Simulation summary

At the r²SCAN+D3(BJ) level, Cu₂VSe₃S (Cm) shows a density of states within about 0.4 eV of the Fermi level of 0.584 states/eV per atom and an energy of mixing from Cu2VS4 and Cu2VSe4 in the P-42m structure of -2.897 meV/atom.
According to optB88-vdW, the (10-10) surface of Au5Cu (P-62m) (12.7 Å film) has a density of states within about 0.2 eV of the Fermi level of 0.274 states/eV per atom.
At the DFT (PBEsol) level, SrRhAs (P6₃/mmc) shows a lowest optical phonon at the zone centre (negative if imaginary) of 62.30 cm⁻¹.
According to r2SCAN meta-GGA, Mn₄Fe₂Pd₂Co₃Ni (I4mm) has a density of states within about 0.4 eV of the Fermi level of 0.434 states/eV per atom, a spin polarisation near the Fermi level of -35.60 %, a largest spin moment on one atom of 3.897 μB and an energy of mixing from Mn2FePdNi2 and Mn2FePdCo2 in the P4mm structure of -24.92 meV/atom.